Calculated properties

[RPBE//r2SCAN+rVV10] amorphous SiO₂ slab with an areal density of 4.1 OH per nm², etch step (*O)3SiF + HF(g) + H2O(g) → (*O)2SiF2 + *OH + H2O(g) (HF breaking the Si-O back bond, with H2O as the proton's relay), at a site where one Si atom starts bonded to F at 1.59, O at 1.60, O at 1.62, O at 1.63 Å, 1.45 nm² cell (remark: not checked against measurements; a better way to the gas may need less; one patch of a glass that a learned potential made; one site of one small amorphous model; the reference surface relaxed to a lower form; the surface is metastable, as it has a lower form): desorption energy of the gaseous product = 0.23 eV